Computed values

Calculations on the Mn-C pair (Mn on Mo's site and interstitial C) in Mo [Im-3m] (supercell of 108 sites, pair distance 3.52 Å, 2 shared host neighbours, C with 6 neighbouring Mo) with DFT-r2SCAN yield a shortest C-Mo distance of 1.95 Å.